DFT results

crystal	symmetry	method	theoretical minimum direct band gap (G0W0+SOC) [eV]	theoretical minimum direct gap minus fundamental gap from G0W0 with spin-orbit coupling [eV]
In₂ZnTeS₃	P2/m	G0W0@r²SCAN (with r²SCAN's spin-orbit coupling added)	1.90	0.00